tetragonal K2Mg2BiSb2 in P4/nmm by r2SCAN meta-GGA => formation energy -0.57 eV/atom
Ge2ICl7 in R3 by rev-vdW-DF2 => density 2.62 g/cm³, energy above competing phases 18 meV/atom
cubic ScMg in Fd-3m by r2SCAN meta-GGA => density 2.44 g/cm³, energy above competing phases 132 meV/atom, cohesive energy 2.78 eV/atom, states at Fermi level 0.98 per eV per atom
orthorhombic KGe7As8P3 in Pmc21 by r2SCAN+rVV10 => density 3.92 g/cm³, energy above competing phases 32 meV/atom, cohesive energy 3.49 eV/atom
hexagonal WAl5 in P6322 by r2SCAN meta-GGA => magnetic moment 0.00 μB/atom
tetragonal Ca2Pd4P3 in I-4m2 by r2SCAN meta-GGA => share of sunlight that a flat surface absorbs 49 %, plasmonic quality −ε1/ε2 at 800 nm 0.00, reflectance at 800 nm 53 %, transmittance of daylight through a film 10 nm thick 36 %, contrast of the reflectance between polarisations at 800 nm 1 points, ratio of the second-greatest to the greatest of the three principal plasma energies 1
ThTe in Fm-3m by r2SCAN meta-GGA => width of the hyperbolic range of photon energy 0.00 eV, chroma C* 13, lightness L* 69, redness a* 12, yellowness b* 3, least plasma energy over polarisations 5.26 eV
rhombohedral Na4CdAs2 in R-3m by HSE06 hybrid DFT => calculated least direct gap 1.26 eV